Cu(100) with one in four surface atoms substituted by Ge by r2SCAN+rVV10 (remark: the added element's arrangement is assumed) => d-band center position of Cu in the first atomic layer, with E$_F$ as zero -2.76 eV